Task: estimate the DFT-HSE06 result for Ba3CdTi4O12 (Im-3m, #229).
Answer: high-frequency relative permittivity 5.56, wavenumber of the lowest optical phonon at the Γ point -194 1/cm and frequency of the highest optical mode at the Γ point (LO–TO splitting included) 767 1/cm

Q: What does Boltzmann equation in PET-MAD, on a structure that the potential relaxed and DFT didn't give for Ca3HfSi2O9 (P21/c) (temperature: 300)?
A: The fractional contribution of the wave-like channel to κph at T = 300 K from the BTE using a machine-learning potential (MLP) is 34.50 %, the four-phonon scattering fraction for heat-carrying phonons at 300 K (BTE, MLIP) is 9.1 %, the phonon mean free path at which the normalized cumulative κL reaches 0.5 (BTE with an MLFF, T = 300 K) is 15.8 nm, the BTE-calculated a-axis lattice thermal conductivity κL at T = 300 K using a machine learning potential (MLP) is 2.41 W/(m·K), the κph,b (300 K, MLIP + BTE) is 1.61 W/(m·K) and the κL,c(300 K) from MLIP + phonon BTE is 1.87 W/(m·K).